Simulation summary

tetragonal sodium bismuth sulfide (NaBiS2) (P4/mmm, no. 123) by DFT (PBEsol) -> ρ 5.492 g/cc, mean nearest-neighbor separation 2.748 Å
monoclinic ScB2N3 (C2/m, no. 12) by r2SCAN+rVV10 -> ρ 2.793 g/cc, mean nearest-neighbor separation 1.522 Å, a-axis lattice constant 13.86 Å, cell parameter along the b axis 2.659 Å, cell length c 8.164 Å, conventional-cell β 120.9 °
cubic strontium titanate, +1.6% strain applied along the [110] axis by DFT (PBEsol) -> ρ 5.123 g/cc, mean nearest-neighbor separation 2.107 Å, minimum first-shell distance around Ti 1.940 Å, first-shell Ti bond distance (max.) 1.958 Å, mean lateral strain ε_lat -0.389 %; vs experiment: unstrained SrTiO3 (Pm-3m): density = 5.13 g/cm³ (specific gravity)
orthorhombic Zr3Ge3N8 (Imm2, no. 44) by DFT (PBE) -> ρ 5.724 g/cc, mean nearest-neighbor separation 1.983 Å, a-axis lattice constant 6.011 Å, cell parameter along the b axis 6.317 Å, cell length c 9.223 Å, mean radius of the first coordination shell around the zirconium site 2.173 Å
cubic MoC (Fm-3m) by DFT (PBEsol) -> ρ 8.811 g/cc, mean nearest-neighbor separation 2.167 Å, a-axis lattice constant 4.334 Å, average nearest-neighbor distance at the 6-coordinate Mo site 2.167 Å; vs experiment: density = 9.15 g/cm³ (fcc), a = 4.27 Å (α, B1 type, phase in sintered diamond-Mo composite, X-ray diffraction)
tetragonal Li2BiNbO6 (P4/m, no. 83) by r2SCAN meta-GGA -> ρ 5.685 g/cc, mean nearest-neighbor separation 2.070 Å, a-axis lattice constant 5.479 Å, cell length c 4.006 Å, average nearest-neighbor distance at the 6-coordinate Bi site 2.054 Å
niobium (Nb) by DFT-LDA -> ρ 9.018 g/cc, mean nearest-neighbor separation 2.812 Å, a-axis lattice constant 3.246 Å, average nearest-neighbor distance at the 8-coordinate Nb site 2.812 Å; vs experiment: density = 8.55 g/cm³ (annealed sheet), a = 3.3 Å (bcc, 293 K)
orthorhombic germanium monosulfide (GeS) (Ibam, no. 72) by rVV10 -> ρ 3.724 g/cc, mean nearest-neighbor separation 2.457 Å, a-axis lattice constant 8.924 Å, cell parameter along the b axis 11.36 Å, cell length c 3.682 Å, minimum nearest-neighbour distance for Ge 2.457 Å; vs experiment: GeS (amorphous): density = 3.31 g/cm³
tetragonal FeIr6Co (P4/mmm, no. 123) by DFT (PBE) (remark: not the ground state; doubtful) -> ρ 19.08 g/cc, mean nearest-neighbor separation 2.691 Å, a-axis lattice constant 3.808 Å, cell length c 7.609 Å, average nearest-neighbor distance at the 12-coordinate Co site 2.691 Å
rhombohedral Ga2ScAlO6 (R3, no. 146), R3-type order, 88% pairs of dissimilar atoms by DFT (PBEsol) -> ρ 5.166 g/cc, mean nearest-neighbor separation 1.923 Å, a-axis lattice constant 5.021 Å, cell length c 27.16 Å
tetragonal BaSnHf2O6 (P4/mmm, no. 123) by DFT (PBEsol) -> ρ 8.386 g/cc, mean nearest-neighbor separation 2.226 Å, a-axis lattice constant 4.126 Å, cell length c 8.246 Å, average nearest-neighbor distance at the 12-coordinate Sn site 2.907 Å
Cs2PbGeI6 (Fm-3m), +3% biaxial strain in the (001) plane by DFT (PBEsol) -> ρ 4.675 g/cc, mean nearest-neighbor separation 3.245 Å, minimum first-shell distance around I 2.897 Å, first-shell I bond distance (max.) 3.217 Å, relative change in the (001) interplanar spacing -0.711 %